Ge1 I1 K1 O6 [P312]
functional: r2SCAN
average Bader volume per K atom: 20.6 Å³
average Bader volume per Ge atom: 6.2 Å³
average Bader volume per I atom: 8.6 Å³
average Bader volume per O atom: 15.3 Å³